GGA-PBEsol gives S impurity at the coincidence interface of (110)-oriented Mo and (0001)-oriented Ti (one solute atom per 1.05 nm², with Ti strained 1.4% and -0.6% to fit a 15:14 surface-cell match at 0.4° rotation) (remark: not checked against measurements; an idealized interface, with no sites tried inside the Ti; the partner has distorted; a lower, rearranged form isn't counted) a segregation energy from a substitutional site in bulk Mo (negative if bound) (most stable site) of -3.58 eV.
r²SCAN gives the Ga-decorated bcc Mo Σ3(110) twist GB (substituted for Mo where the boundary is most open, one solute atom per 0.84 nm² of grain boundary) (remark: this method missed its lab check) a segregation energy from a substitutional site in bulk Mo (negative if bound) of 0.07 eV.